{"compound": "CaNbO3", "space_group": "Pnma", "method": "r2SCAN", "phonon energy below which half of the resistivity at 77 K lies [meV]": 19}
{"compound": "AgIrS2", "space_group": "P21/m", "method": "r²SCAN+SOC", "remark": "The undoped crystal's own electrons and holes change the coefficient by 10 μV/K or more up to 10¹⁸ per cm³ at 900 K, and the second set's often at heavier doping and lower temperature too. Those values hang on the gap, and on giving electrons and holes the same relaxation time. r2SCAN usually makes a gap too narrow. HSE06 gives these bands a gap of 1.82 eV", "undoped carriers of each sign (600 K) [per cm³]": 6.7e+15, "undoped carriers of each sign (900 K) [per cm³]": 4.2e+17}